DFT results

[r2SCAN on r2SCAN+rVV10 geometries] unsupported 5-cation-layer ZrO₂ (111) slab cleaved from the monoclinic P21/c phase, 2 substitutional (NH)_O per 49 Å² of each surface (remark: not checked against measurements): surface energy per unit area (mean of both faces, relative to the crystal and free NH3 and H2O at 0 K) = 2.00 J/m², relative energy ΔE with the bulk m-phase (P21/c) and isolated NH₃ and H₂O at 0 K as reference states = 616.0 meV per cation, formation energy per NH replacing one O of the pristine slab, using NH₃ and producing H₂O (negative if favorable) = 1.013 eV
[r2SCAN+rVV10] free-standing HfO₂ slab (parent phase: polar orthorhombic Pca21, orientation: (001), cation layers: 6), 2 adsorbed H₂O per face in a 26 Å² cell, negative face given 1 H⁺ taken from the positive face, polar direction c (remark: not checked against measurements): surface energy per unit area (mean of both faces, relative to the crystal and free H2O at 0 K) = -0.18 J/m², E_rel w.r.t. monoclinic P21/c bulk and H₂O(g) at 0 K = -4.8 meV per cation, energy of the parent bulk crystal relative to the bulk monoclinic (P21/c) phase = 44.8 meV per cation
[HSE06 on r2SCAN+rVV10 geometries] free-standing Hf₀.₅Zr₀.₅O₂ slab (parent phase: polar orthorhombic Pca21, orientation: (010), cation layers: 6), polar axis: c, cation order: alternating Hf/Zr planes, cell: 2×1, adsorbates: none (remark: not checked against measurements): surface energy per unit area (mean of both faces) = 1.60 J/m², relative energy ΔE referenced to monoclinic P21/c bulk = 508.1 meV per cation, energy of the parent bulk crystal relative to the bulk monoclinic (P21/c) phase = 66.5 meV per cation, absolute vacuum-level difference between the two surfaces = 0.00 eV